Simulation summary

We ran DFT (r2SCAN) on tetragonal Zn$_2$Ga$_9$Al in P4/mmm, #123 and found that its imaginary part of the interband dielectric function at 3 eV is 4.5 and its imaginary part of the interband dielectric function at 5 eV is 1.4.

We ran DFT (r2SCAN) on tetragonal YPt$_2$GaGe in P4/nmm, #129 and found that its imaginary part of the interband dielectric function at 3 eV is 9.9 and its imaginary part of the interband dielectric function at 5 eV is 7.7.

We ran DFT (r2SCAN) on rhombohedral Sc$_2$Pd$_6$Al in R$\bar{3}$m, #166 and found that its imaginary part of the interband dielectric function at 3 eV is 15 and its imaginary part of the interband dielectric function at 5 eV is 5.9.

We ran DFT (r2SCAN) on tetragonal LaNiAs in I4$_1$md, #109 and found that its imaginary part of the interband dielectric function at 0.5 eV is 13, its imaginary part of the interband dielectric function at 0.75 eV is 15, its imaginary part of the interband dielectric function at 1 eV is 29, its imaginary part of the interband dielectric function at 1.25 eV is 24, its imaginary part of the interband dielectric function at 1.5 eV is 18 and its imaginary part of the interband dielectric function at 2 eV is 15.

When tetragonal Rh$_4$Sb in I4/m, #87 is calculated with DFT (r2SCAN), the imaginary part of the interband dielectric function at 0.5 eV is 113, the imaginary part of the interband dielectric function at 0.75 eV is 86, the imaginary part of the interband dielectric function at 1 eV is 71, the imaginary part of the interband dielectric function at 1.25 eV is 57, the imaginary part of the interband dielectric function at 1.5 eV is 53 and the imaginary part of the interband dielectric function at 2 eV is 33.

We ran r2SCAN+rVV10 on rhombohedral Au$_2$BiSb$_3$ in R$\bar{3}$, #148 and found that its imaginary part of the interband dielectric function at 3 eV is 18 and its imaginary part of the interband dielectric function at 5 eV is 5.0.

We ran DFT (r2SCAN) on Ba4CaSb3O12 in Im-3m and found that its imaginary part of the interband dielectric function at 0.5 eV is 0.04, its imaginary part of the interband dielectric function at 0.75 eV is 0.08, its imaginary part of the interband dielectric function at 1 eV is 0.02, its imaginary part of the interband dielectric function at 1.25 eV is 0.02, its imaginary part of the interband dielectric function at 1.5 eV is 0.02 and its imaginary part of the interband dielectric function at 2 eV is 0.08.

We ran DFT (r2SCAN) on tetragonal Sr$_4$Mg$_3$Zn in P4/mmm, #123 and found that its imaginary part of the interband dielectric function at 0.5 eV is 66, its imaginary part of the interband dielectric function at 0.75 eV is 25, its imaginary part of the interband dielectric function at 1 eV is 12, its imaginary part of the interband dielectric function at 1.25 eV is 10, its imaginary part of the interband dielectric function at 1.5 eV is 9.7 and its imaginary part of the interband dielectric function at 2 eV is 11.